Relaxed structures from a DFT study of one impact of a neutral 25 eV Br atom on bare monoclinic HfO2(-111); incident along the normal, aimed at a point 0.1 Å from the highest Hf atom, on a line that passes 1.69 Å from O at the top and 0.10 Å from Hf 0.9 Å below the top

They can include metastable forms, forms that only their symmetry keeps from distorting, and reference structures, such as a clean host or a free molecule. Many lattices were held, and may come from another functional. Learned potentials proposed many of the starting structures, and made any amorphous part.

A slab after an impact (48 Hf and 96 O atoms), relaxed in RPBE with the first 27 atoms held:
144
Lattice="11.8704 0 0 -4.9449 11.0328 0 0 0 26" pbc="T T F"
O 7.925 3.174 2
O 2.319 6.852 2
O -3.286 10.529 2
O 10.59 0.416 2.448
O 4.985 4.093 2.448
O -0.62 7.771 2.448
O 4.385 0.5 2.553
O -1.22 4.177 2.553
O 5.045 7.855 2.553
O 8.164 0.628 2.949
Hf 9.442 2.306 2.904
O 2.559 4.306 2.949
Hf 3.837 5.984 2.904
O -3.046 7.983 2.949
Hf -1.768 9.662 2.904
O 1.771 1.988 3.136
O 8.036 5.665 3.136
O 2.431 9.343 3.136
Hf 3.791 2.556 3.16
Hf -1.815 6.234 3.16
Hf 4.451 9.911 3.16
Hf 6.25 0.095 3.445
Hf 0.579 0.316 3.425
Hf 0.645 3.773 3.445
Hf 6.844 3.994 3.425
Hf 6.911 7.45 3.445
Hf 1.239 7.671 3.425
O 5.83 2.098 3.981
O 0.226 5.775 3.981
O 6.491 9.452 3.98
O -0.581 2.205 4.203
O 5.684 5.882 4.204
O 0.079 9.558 4.204
O 8.534 3.072 4.527
O 2.929 6.749 4.527
O -2.675 10.426 4.528
O 3.705 2.885 5.171
O -1.899 6.565 5.17
O 4.365 10.242 5.17
O 6.648 0.156 5.549
O 1.043 3.833 5.551
O 7.309 7.512 5.55
O 0.233 0.263 5.794
O 6.5 3.94 5.797
O 0.894 7.619 5.798
Hf 5.473 2.023 6.129
Hf -0.132 5.7 6.129
Hf 6.132 9.379 6.129
O 4.211 0.408 6.342
O -1.394 4.085 6.337
O 4.871 7.763 6.337
Hf -0.272 2.245 6.37
Hf 5.994 5.923 6.369
Hf 0.388 9.602 6.37
O 9.652 1.659 6.649
Hf 8.517 3.467 6.565
Hf 2.912 7.145 6.565
O -1.559 9.014 6.647
Hf -2.694 10.822 6.565
O 4.046 5.335 6.65
Hf 8.388 0.076 6.862
Hf 2.783 3.753 6.863
Hf -2.822 7.431 6.861
O 1.773 1.801 7.178
O 8.04 5.48 7.175
O 2.433 9.159 7.174
O 7.216 1.902 7.391
O 1.61 5.581 7.391
O -3.996 9.259 7.389
O 4.489 2.863 7.743
O -1.115 6.54 7.743
O 5.15 10.221 7.741
O -0.287 2.581 8.477
O 5.98 6.263 8.476
O 0.371 9.936 8.479
O 8.843 3.551 8.825
O 3.238 7.23 8.824
O -2.365 10.902 8.829
O 2.425 3.653 9.035
O -3.176 7.335 9.033
O 3.085 11.011 9.035
Hf 1.419 1.705 9.356
Hf 7.685 5.384 9.352
Hf 2.081 9.063 9.352
O 0.166 0.127 9.67
Hf 7.55 1.983 9.675
O 6.433 3.803 9.653
Hf 1.946 5.66 9.673
O 0.828 7.482 9.657
Hf -3.662 9.338 9.673
O 5.585 1.371 9.837
Hf 4.472 3.212 9.84
O -0.02 5.048 9.836
Hf -1.131 6.887 9.838
O 6.244 8.726 9.833
Hf 5.131 10.565 9.84
Hf -1.271 3.43 10.081
Hf 4.993 7.106 10.083
Hf -0.61 10.785 10.084
O 9.566 1.517 10.419
O 3.962 5.197 10.415
O -1.641 8.871 10.419
O 3.165 1.623 10.649
O 9.431 5.302 10.649
O 3.826 8.978 10.651
O 0.516 2.612 11.038
O 6.782 6.285 11.038
O 1.176 9.957 11.043
O 7.494 2.276 11.739
O 1.89 5.955 11.738
O -3.721 9.624 11.737
O 4.758 3.249 12.025
O -0.842 6.922 12.026
O 5.416 10.605 12.026
O 10.247 3.343 12.231
O 4.641 7.021 12.232
O -0.963 10.698 12.231
Hf 9.211 1.447 12.831
Hf 3.552 1.675 12.761
Hf 3.602 5.125 12.835
Hf -2.054 5.351 12.762
Hf -1.999 8.798 12.822
Hf 4.213 9.031 12.763
Hf 0.403 2.875 13.051
Hf 6.669 6.55 13.052
Hf 1.064 10.229 13.054
O 1.611 1.11 13.198
O 2.437 3.439 13.232
O 7.88 4.787 13.207
O -3.168 7.118 13.228
O 2.274 8.466 13.204
O 3.096 10.796 13.227
Hf 6.594 3.115 13.356
Hf 0.988 6.796 13.353
Hf -4.612 10.47 13.355
O 5.362 1.283 13.77
O 11.071 1.356 13.844
O -0.24 4.953 13.764
O 5.463 5.03 13.846
O 6.026 8.633 13.763
O -0.14 8.707 13.842
O 8.149 2.297 14.276
O 2.538 5.971 14.279
O -3.057 9.657 14.272

A slab after an impact (48 Hf and 96 O atoms), relaxed in RPBE with the first 27 atoms held:
144
Lattice="11.8704 0 0 -4.9449 11.0328 0 0 0 26" pbc="T T F"
O 7.925 3.174 2
O 2.319 6.852 2
O -3.286 10.529 2
O 10.59 0.416 2.448
O 4.985 4.093 2.448
O -0.62 7.771 2.448
O 4.385 0.5 2.553
O -1.22 4.177 2.553
O 5.045 7.855 2.553
O 8.164 0.628 2.949
Hf 9.442 2.306 2.904
O 2.559 4.306 2.949
Hf 3.837 5.984 2.904
O -3.046 7.983 2.949
Hf -1.768 9.662 2.904
O 1.771 1.988 3.136
O 8.036 5.665 3.136
O 2.431 9.343 3.136
Hf 3.791 2.556 3.16
Hf -1.815 6.234 3.16
Hf 4.451 9.911 3.16
Hf 6.25 0.095 3.445
Hf 0.579 0.316 3.425
Hf 0.645 3.773 3.445
Hf 6.844 3.994 3.425
Hf 6.911 7.45 3.445
Hf 1.239 7.671 3.425
O 5.826 2.096 3.992
O 0.224 5.776 3.985
O 6.494 9.452 3.984
O -0.585 2.203 4.211
O 5.688 5.884 4.205
O 0.083 9.556 4.198
O 8.547 3.102 4.528
O 2.93 6.752 4.527
O -2.682 10.433 4.517
O 3.698 2.893 5.174
O -1.91 6.525 5.178
O 4.368 10.227 5.173
O 1.026 3.83 5.546
O 6.643 0.155 5.555
O 7.314 7.516 5.558
O 0.233 0.258 5.808
O 6.49 3.937 5.801
O 0.893 7.606 5.815
Hf -0.132 5.692 6.139
Hf 6.138 9.37 6.123
Hf 5.458 2.03 6.154
O 4.202 0.408 6.332
Hf -0.286 2.247 6.38
O -1.387 4.076 6.445
Hf 5.999 5.921 6.381
O 4.875 7.765 6.353
Hf 0.387 9.593 6.365
Hf -2.696 10.819 6.548
O 9.632 1.651 6.596
Hf 8.505 3.463 6.571
O 4.051 5.33 6.631
Hf 2.915 7.134 6.574
O -1.575 9.009 6.595
Hf 8.372 0.077 6.849
Hf 2.796 3.749 6.859
Hf -2.815 7.413 6.871
O 1.758 1.823 7.164
O 8.035 5.462 7.191
O 2.457 9.148 7.166
O 7.209 1.912 7.399
O 1.614 5.545 7.402
O -3.997 9.262 7.42
O -1.103 6.558 7.743
O 5.184 10.257 7.746
O 4.458 2.855 7.769
O 0.393 9.944 8.438
O -0.332 2.454 8.538
O 5.964 6.247 8.478
O 3.227 7.188 8.817
O -2.442 10.948 8.786
O 8.813 3.519 8.884
O -3.217 7.306 9.024
O 3.081 11.019 9.004
O 2.398 3.602 9.092
Hf 1.454 1.73 9.312
Hf 2.064 9.035 9.349
Hf 7.642 5.383 9.396
Hf 7.518 1.977 9.705
O 6.391 3.792 9.72
Hf 1.936 5.632 9.688
O 0.843 7.446 9.698
Hf -3.608 9.286 9.654
O 5.56 1.371 9.821
O -0.031 4.969 9.82
O 6.26 8.74 9.829
Hf 5.04 10.509 9.8
Hf -1.146 6.887 9.863
O 0.186 0.124 9.961
Hf 4.437 3.164 9.96
Hf -1.333 3.432 10.128
Hf 4.988 7.11 10.09
Hf -0.62 10.775 10.057
O -1.595 8.889 10.162
O 3.951 5.16 10.424
O 9.533 1.474 10.524
O 9.392 5.353 10.643
O 3.826 8.97 10.597
O 3.081 1.535 10.748
O 1.235 10.009 10.995
O 6.781 6.34 11.053
O 0.427 2.406 11.18
O 7.436 2.299 11.773
O 1.814 5.794 11.752
O -3.54 9.703 11.801
O -0.849 6.947 11.981
O 5.361 10.488 12.021
Hf 0.253 0.31 12.108
O 4.672 3.144 12.124
O -0.868 10.629 12.139
O 10.234 3.523 12.219
O 4.588 6.981 12.171
Hf -2.12 5.509 12.788
Hf 9.051 1.496 12.921
Hf 3.554 5.068 12.861
Hf 4.251 8.941 12.886
Hf 3.487 1.431 13.035
O 2.279 8.428 13.046
Hf 1.12 10.209 13.037
Hf 6.608 6.595 13.126
Hf 0.351 3.12 13.168
O 7.844 4.843 13.201
Hf -2.003 9.098 13.242
O 1.47 1.246 13.349
Hf 0.965 6.813 13.327
Hf 6.496 3.171 13.377
O 2.423 3.419 13.377
O 3.127 10.771 13.372
O -3.184 7.288 13.454
O 10.984 1.522 13.615
O 5.434 1.21 13.799
O 5.417 5.015 13.861
O -0.32 5.073 13.858
O -0.045 8.667 13.872
O 5.792 8.299 13.975
O 8.06 2.379 14.346
O 2.518 6.01 14.269
O -2.034 10.577 14.393
